SnBiInTe4, isolated sheet, +1.5% biaxial strain in its plane | HSE06@PBE (remark: doubtful) | EA: 4.49 eV
HfZrS4, sheet, on the lattice of HfTiS4 | optB86b-vdW | EA: 5.52 eV
PtSSe, sheet | WC (remark: doubtful) | EA: 4.73 eV
BiAsN2F2, isolated sheet | PBE+D3(BJ) | EA: 3.55 eV
ZnO, isolated sheet | HSE03 | EA: 3.12 eV
MoTe2, sheet | DFT (PBE) | EA: 3.80 eV
BiSbTe3, isolated sheet | DFT-LDA | EA: 4.56 eV
PbO, isolated sheet, +1% biaxial strain in its plane | DFT (PBE) | EA: 2.10 eV
CdF2, isolated sheet, +2% biaxial strain in its plane | DFT (PBE) | EA: 4.87 eV
WSe2, sheet, on the lattice of WS2 | HSE06 hybrid DFT | EA: 3.37 eV
GeSb2Te4, isolated sheet | PBEsol+SOC | EA: 4.47 eV
ordered Cd0.5Zn0.5Cl2, isolated sheet | rSCAN | EA: 3.70 eV
ZnIn2S4, sheet, -1.2% biaxial strain in its plane | HSE06+D3(BJ) (remark: doubtful) | EA: 3.96 eV
PbSnI6, isolated sheet, +1.2% biaxial strain in its plane | DFT-LDA | EA: 5.52 eV
WMo2S4TeSe, isolated sheet, +1.5% biaxial strain in its plane | LAK (remark: doubtful) | EA: 3.73 eV
GaCl3, isolated sheet | DFT-LDA | EA: 4.51 eV